Crystal & System & Method & Remark & Result \\
\hline
(0001) surface of β-Si$_3$N$_4$ bearing 6.0 chlorine atoms and 6.0 NH groups per square nanometer & reaction Cl* + SiMe3(NMe2) → NMe2* + SiMe3Cl (SiMe3(NMe2) = (dimethylamino)trimethylsilane), surface cell area 1.50 nm², p = 10 Pa & transition-state theory on rev-vdW-DF2//r2SCAN+rVV10 & this method missed its lab check on sticking probabilities; the saddle covers only part of the step & E$_a$(from adsorbed state, 250 °C) in the Arrhenius rate law 3.57 eV; log k (base 10, k in s⁻¹) for the surface reaction from the adsorbed state at 250 °C -26.5; log k$_b$ (base 10, backward reaction, s⁻¹) at 250 °C -26.0; log10 of the reactive sticking coefficient at 250 °C -40.2 \\
clean molybdenum (110) surface & reaction Mo(PhEt)2 → C16H19Mo* + H* (by C-H scission; Mo(PhEt)2 = bis(ethylbenzene)molybdenum) at a full inhibitor layer of butanal (bound by butanal → C4H7O* + ½ H2; 5.9 per nm²), less one molecule per cell,, surface cell area 1.54 nm², p = 10 Pa & transition-state theory on optB88-vdW//r2SCAN+rVV10 & not checked against measurements; with estimated vibrations & E$_a$(from adsorbed state, 250 °C) in the Arrhenius rate law 1.64 eV; log k (base 10, k in s⁻¹) for the surface reaction from the adsorbed state at 250 °C -3.3; log k$_b$ (base 10, backward reaction, s⁻¹) at 250 °C 5.9; log10 of the reactive sticking coefficient at 250 °C -14.4 \\
non-crystalline HfO$_2$ with 6.7 surface OH groups per square nanometer & reaction O-H* + Hf(NEtMe)4 → O-Hf(NEtMe)3* + HNEtMe (Hf(NEtMe)4 = tetrakis(ethylmethylamido)hafnium) at a full inhibitor layer of butanethiol (bound by BuSH + OH* → C4H9S* + H2O; 3.3 per nm²), less one molecule per cell,, surface cell area 1.19 nm², p = 10 Pa & transition-state theory on rev-vdW-DF2//r2SCAN+rVV10 & not checked against measurements; one patch of a glass that a learned potential made; with estimated vibrations & E$_a$(from adsorbed state, 250 °C) in the Arrhenius rate law 0.20 eV; log k (base 10, k in s⁻¹) for the surface reaction from the adsorbed state at 250 °C 9.1; log k$_b$ (base 10, backward reaction, s⁻¹) at 250 °C 7.1; log10 of the reactive sticking coefficient at 250 °C -2.7 \\
Cu$_2$O(100) model of the Cu native oxide, with 5.6 bridging OH sites per nm² & reaction O-H* + Hf(NMe2)4 → O-Hf(NMe2)3* + HNMe2 (Hf(NMe2)4 = tetrakis(dimethylamido)hafnium) at a full inhibitor layer of bis(dimethylamino)dimethylsilane (bound by SiMe2(NMe2)2 + H* → SiC4H12N* + C2H7N; 1.4 per nm²), surface cell area 1.43 nm², p = 10 Pa & transition-state theory on rev-vdW-DF2//r2SCAN+rVV10 & not checked against measurements; an unconfirmed saddle; with estimated vibrations & E$_a$(from adsorbed state, 250 °C) in the Arrhenius rate law 0.67 eV; log k (base 10, k in s⁻¹) for the surface reaction from the adsorbed state at 250 °C 3.5; log k$_b$ (base 10, backward reaction, s⁻¹) at 250 °C 3.1; log10 of the reactive sticking coefficient at 250 °C -9.6 \\
methylated amorphous SiO$_2$ as a model for SiOCH, with 2.8 Si–CH$_3$ nm⁻² and 1.4 OH nm⁻² & reaction O-H* + Ru(EtCp)(dmpd) → O-Ru(EtCp)* + Hdmpd (Ru(EtCp)(dmpd) = (2,4-dimethylpentadienyl)(ethylcyclopentadienyl)ruthenium) at a full inhibitor layer of bis(dimethylamino)dimethylsilane (bound by SiMe2(NMe2)2 + H* → SiC4H12N* + C2H7N; 0.7 per nm²), surface cell area 1.45 nm², p = 10 Pa & transition-state theory on ωB97M-V//r2SCAN+rVV10 & not checked against measurements; from a constrained structure, not a true saddle; one patch of a glass that a learned potential made; the slab may have a lower form; the top may be a constrained point on the way into the layer; with estimated vibrations & E$_a$(from adsorbed state, 250 °C) in the Arrhenius rate law 1.93 eV; log k (base 10, k in s⁻¹) for the surface reaction from the adsorbed state at 250 °C -4.9; log k$_b$ (base 10, backward reaction, s⁻¹) at 250 °C 5.5; log10 of the reactive sticking coefficient at 250 °C -16.7 \\
non-crystalline TiO$_2$ with 4.1 surface OH groups per square nanometer & reaction O-H* + Hf(NMe2)4 → O-Hf(NMe2)3* + HNMe2 (Hf(NMe2)4 = tetrakis(dimethylamido)hafnium) at a full inhibitor layer of acetylacetone (enol) (bound by Hacac + OH* → C5H7O2* + H2O; 2.0 per nm²), surface cell area 1.46 nm², p = 10 Pa & transition-state theory on HSE06-D3(BJ)//r2SCAN+rVV10 & not checked against measurements; one patch of a glass that a learned potential made; with estimated vibrations & E$_a$(from adsorbed state, 250 °C) in the Arrhenius rate law 0.77 eV; log k (base 10, k in s⁻¹) for the surface reaction from the adsorbed state at 250 °C 5.7; log k$_b$ (base 10, backward reaction, s⁻¹) at 250 °C -1.1; log10 of the reactive sticking coefficient at 250 °C -7.3 \\
bare TiN(100) & reaction Ru(EtCp)2 → C14H17Ru* + H* (by C-H scission, on the surface's metal atoms; Ru(EtCp)2 = bis(ethylcyclopentadienyl)ruthenium) at a full inhibitor layer of hexanethiol (bound by HexSH → C6H13S* + ½ H2; 5.6 per nm²), less one molecule per cell,, 1.78 nm² cell, gas at 10 Pa & transition-state theory on rev-vdW-DF2//r2SCAN+rVV10 & not checked against measurements; from a constrained structure, not a true saddle; with estimated vibrations & E$_a$(from adsorbed state, 250 °C) in the Arrhenius rate law 3.30 eV; log k (base 10, k in s⁻¹) for the surface reaction from the adsorbed state at 250 °C -18.3; log10 of the reactive sticking coefficient at 250 °C -32.3 \\
clean tungsten (110) surface & reaction HfCl4 → HfCl3* + Cl* at a full inhibitor layer of acetylacetone (enol) (bound by Hacac → C5H7O2* + ½ H2; 2.7 per nm²), less one molecule per cell,, surface cell area 1.48 nm², p = 10 Pa & transition-state theory on optB88-vdW//r2SCAN+rVV10 & not checked against measurements; with estimated vibrations & E$_a$(from adsorbed state, 250 °C) in the Arrhenius rate law 0.18 eV; log k (base 10, k in s⁻¹) for the surface reaction from the adsorbed state at 250 °C 11.4; log k$_b$ (base 10, backward reaction, s⁻¹) at 250 °C 12.3; log₁₀ of the forward reaction rate per surface site (s⁻¹) at 250 °C, back reaction ignored 4.1 \\